Simulation summary

According to vdW-DF-cx, tetragonal MoNi (1 0 1) [P4/mmm] (6.4 Å thick layer) has a computed band gap of 0.00 eV.
According to optB88-vdW, a 2D sheet of rhombohedral GeSb2S2Te2 [R3m] (number of layers: 1) (remark: doubtful) has an ionisation energy of 4.33 eV.
According to DFT (r2SCAN), a 2D sheet of TiSeS has an electron affinity of 5.77 eV.
According to TPSS, a cadmium-for-sodium substitution in tetragonal NaFeAs [P4/nmm] (sublattice concentration 1/8) has an electronic density of states near the Fermi level (within about 0.4 eV) of 0.620 states/eV per atom, a net magnetic moment of the simulation cell (spin only) of 0.000 μB and a largest local magnetic moment (spin contribution) of 2.013 μB.
According to PET-OMat-S (machine-learned potential), a lutetium-for-yttrium substitution in trigonal Ce2YO3 [P-3m1] (sublattice concentration 1/4) has a substitutional energy of -0.10 eV.
At the DFT (r2SCAN) level, neutral hydrogen in an interstitial position in tetragonal CaPbMo2O8 [I-4] (vs. pure elements, 24 atoms/cell) shows a formation energy E_f of 1.07 eV.
At the optB88-vdW level, a germanium-for-aluminum substitution (next to 8 Al and 4 W) in tetragonal W2PtAl5 [P4/mmm] (sublattice concentration 1/20) (remark: doubtful: the average over energy may be far from the value at the Fermi level itself, and can even change the other way) shows an electronic density of states near the Fermi level (within about 0.4 eV) of 0.543 states/eV per atom.
According to DFT-PBEsol, a neutral P vacancy in Ni2PAs [P3m1] (36-atom cell, from the pure elements) has a formation energy E_f of 0.80 eV.